r2SCAN meta-GGA predicts that the Hf–H complex (Hf_Si–H_i) in low quartz (silicon(IV) oxide) (total magnetic moment 0 μB for q = +1 and 1 μB for q = 0) (remark: one charge is never the lowest (negative U)) has a total mass-weighted distortion ΔQ (+1/0) of 4.59 amu^½ Å and a largest shift in atomic position between the relaxed +1 and 0 charge states of 0.34 angstrom.